{"compound": "Ga2BiLuO6", "space_group": "P-3m1", "method": "r²SCAN+rVV10", "calculated band gap [eV]": 2.05}
{"compound": "VSe2", "space_group": "Pa-3", "method": "PBE+D3(BJ)", "formation energy [eV per atom]": -0.50}